DFT results

β-HfMo2O8 (C2/c), S substituting for O (3-fold site), 1 in 32; DFT-HSE06; a-axis length 11.43 Å; length of lattice vector b 8.110 Å; c-axis length 7.622 Å; mean dopant–nearest-neighbour distance 2.253 Å; volume change per atom 3.828 %
PtIn5 (I4/mcm), neutral In vacancy (9-fold site), 24-atom cell, Pt-rich; PET-OMAD-S (machine-learned potential); E_form 0.2 eV
tetragonal ordered Zn0.2Cd0.8S (No. 82); mBJ; strong-absorption edge at α = 10 × 10⁴ cm⁻¹ 4.089 eV; R at 589 nm 14.26 %; 589 nm refractive index 2.214; extinction coefficient k at 589 nm 0.000; 193 nm refractive index 2.858; extinction coefficient k at 193 nm 1.000
rhombohedral C1 Ga1 Hf2 (No. 160); WC; electronic DOS in a window of about ±0.4 eV centered on the Fermi energy 0.341 states/eV per atom
orthorhombic As2 Co2 Ni3 (No. 72), (110) face, 10.0 Å film; DFT-PBEsol; electronic DOS in a window of about ±0.2 eV centered on the Fermi energy 0.991 states/eV per atom
monoclinic In4 K8 O15 P1 Sc4 (No. 8); DFT-r2SCAN; max. atomic spin moment ms 0.494 Bohr magnetons
triclinic Mg11 Pt1 Sr1 (No. 2); DFT-r2SCAN; a-axis length 5.745 Å; length of lattice vector b 7.726 Å; c-axis length 7.759 Å
trigonal Ag3 Ba2 In6 (No. 157), neutral antisite indium on the barium sublattice, 33-atom cell, from the pure elements; r2SCAN+SOC; E_form 2.5 eV
orthorhombic Co3 Ir3 Ta1 W1 (No. 38); DFT-r2SCAN; a-axis length 4.281 Å; length of lattice vector b 5.394 Å; c-axis length 9.176 Å
cubic H6 K3 Re1 (No. 225); DFT-PBEsol; max. atomic spin moment ms 1.619 Bohr magnetons
rhombohedral Ag2 Cu4 Ni1 (No. 160), (11-20) face, 4.0 Å film; DFT-r2SCAN; nearest-neighbor distance averaged over all atoms 2.458 Å; height difference between the highest and lowest nuclei in the film 3.006 Å; minimum distance between any two atoms 2.218 Å
Hf5ZrC2P2 (Amm2); DFT-HSE06 (remark: doubtful: it includes the strain energy of another functional's geometry); mixing enthalpy with respect to Cmcm Zr3CP and Cmcm Hf3CP 5.014 meV per atom
tetragonal Ir1 Mg1 Zn1 (No. 107), (110) face, 17.8 Å film; DFT-r2SCAN; work function Φ 4.4 eV
tetragonal Sc1 Sn1 Te1 (No. 129); DFT-PBEsol; stiffness matrix element C33 118.1 GPa; stiffness matrix element C44 27.25 GPa; ν (Hill average) 0.257; polycrystalline longitudinal elastic wave velocity vl 4.253 km s⁻¹; shear sound speed (polycrystalline) 2.432 km s⁻¹; Debye temperature derived from elastic moduli 278.1 K
orthorhombic O7 V3 (No. 59); r2SCAN+D3(BJ); max. atomic spin moment ms 0.608 Bohr magnetons
Hf6O (P-31m); MS-PBEl; electronic DOS in a window of about ±0.4 eV centered on the Fermi energy 0.623 states/eV per atom